formula, case, functional, remark, initial-state Hf 4f binding-energy shift from the perfect crystal (one atom 4.4 Å from the defect's centre) [eV]
monoclinic HfO2, "vacancy-S pair (Va_O–S_O), charge state -2, at the O site coordinated by 3 Hf at 2.04–2.14 Å", DFT (r2SCAN), "such values missed their lab check, which had only other elements; the frozen core may make Hf's shifts 10 to 20% too large", -0.54